[r²SCAN] cubic TiPtZn₂ (F-43m): bulk modulus K = 162 GPa
[r²SCAN] orthorhombic Li₂TaO₃ (Fddd): bulk modulus K = 122 GPa
[r²SCAN] monoclinic Ir₃PtGe₄ (Pm): bulk modulus K = 184 GPa
[r²SCAN] tetragonal Y₄MgSe₅ (I4/m): bulk modulus K = 79 GPa
[r2SCAN+U] monoclinic FeTiV₄O₁₂ (C2): bulk modulus K = 54 GPa
[r2SCAN+rVV10] monoclinic Rb₂GeS₃ (C2/m): bulk modulus K = 20 GPa
[r²SCAN] orthorhombic La₂Al₃ (Cmce): bulk modulus K = 58 GPa
[r²SCAN] rhombohedral CuNiSeS (R3m): bulk modulus K = 77 GPa
[r²SCAN] orthorhombic YBi₂TaO₇ (Imma): bulk modulus K = 155 GPa
[r²SCAN] TiFe2B4 (Immm): bulk modulus K = 216 GPa
[r²SCAN] LaMg5 (P6/mmm): bulk modulus K = 39 GPa
[r²SCAN] tetragonal Nb₆RhPd (I4/mmm): bulk modulus K = 194 GPa
[r²SCAN] tetragonal Pt₇InGe₂ (I4/mmm): bulk modulus K = 208 GPa
[r²SCAN] Nb4Ir5Al (P4/mmm): bulk modulus K = 272 GPa
[r²SCAN] tetragonal Ca₄Mg₃Ag (P4/mmm): bulk modulus K = 29 GPa
[r2SCAN+rVV10] trigonal CsAu₃S₂ (P-3m1): bulk modulus K = 18 GPa